DFT results

Task: estimate the PW91 result for Ga$_{2}$AlN$_{3}$ in P3m1 (uniaxial [11-20] strain of +3%, laterally clamped).
Answer: orientationally averaged effective hole mass (harmonic average) 0.450 mₑ, E$_{strain}$ 10.64 meV/atom and axial stress under uniaxial loading (tensile positive) 9.607 GPa

Task: estimate the mBJ result for Pb$_{2}$ZrSnS$_{6}$ in Cm (remark: doubtful).
Answer: orientationally averaged effective hole mass (harmonic average) 1.490 mₑ

Q: What does DFT-PBEsol give for RuAs$_{4}$ in P-1?
A: The orientationally averaged effective hole mass (harmonic average) is 0.545 mₑ.

Q: What does PBEsol+D3(BJ) give for InGaSe2 in P-6m2?
A: The orientationally averaged effective hole mass (harmonic average) is 0.192 mₑ.

Task: estimate the DFT-r2SCAN result for zinc-blende SiSn.
Answer: orientationally averaged effective hole mass (harmonic average) 0.110 mₑ

Q: What does DFT (LDA) give for HfSnS$_{4}$ in P3m1 (shear strain of +2.25% between the [1-100] and [11-20] directions)?
A: The orientationally averaged effective hole mass (harmonic average) is 0.652 mₑ, the E$_{strain}$ is 1.910 meV/atom and the shearing stress is 1.255 GPa.

Q: What does DFT-PBEsol give for cubic zirconium oxide sulfide?
A: The orientationally averaged effective hole mass (harmonic average) is 0.626 mₑ.

Task: estimate the DFT-r2SCAN result for SnSiO$_{4}$ in Pc (uniaxial [010] strain of +3%, laterally clamped).
Answer: orientationally averaged effective hole mass (harmonic average) 5.091 mₑ

Task: estimate the AM05 result for Pb2ScNbO6 in Amm2.
Answer: orientationally averaged effective hole mass (harmonic average) 0.592 mₑ

Q: What does DFT-PBE give for BaCaTi$_{2}$O$_{6}$ in P4/mmm (shear strain of +3.6% between the [110] and [001] directions) (remark: doubtful)?
A: The orientationally averaged effective hole mass (harmonic average) is 1.253 mₑ.

Q: What does PBE+D3(BJ) give for Pd3P2S8 in P-3m1?
A: The orientationally averaged effective hole mass (harmonic average) is 1.225 mₑ.

Task: estimate the DFT-PBEsol result for LaYAl$_{2}$O$_{6}$ in I-42m (biaxially strained by +0.8% in the (001) plane) (remark: doubtful).
Answer: orientationally averaged effective hole mass (harmonic average) 1.129 mₑ

Q: What does DFT-PBE give for ScInBN$_{3}$ in P-3m1?
A: The orientationally averaged effective hole mass (harmonic average) is 0.567 mₑ.

Q: What does DFT-PBE give for Ru$_{4}$GeSi$_{3}$ in R3 (remark: doubtful: the gap is so narrow that the bands may be inverted)?
A: The orientationally averaged effective hole mass (harmonic average) is 1.679 mₑ.

Task: estimate the DFT-PBEsol result for silver tantalate in R-3c (+1.5% uniaxial strain parallel to [1-100]) (remark: doubtful).
Answer: orientationally averaged effective hole mass (harmonic average) 1.738 mₑ

Q: What does DFT (LDA) give for Al$_{3}$GaO$_{6}$ in Cm (biaxially strained by -1.5% in the (010) plane) (remark: doubtful)?
A: The orientationally averaged effective hole mass (harmonic average) is 3.944 mₑ.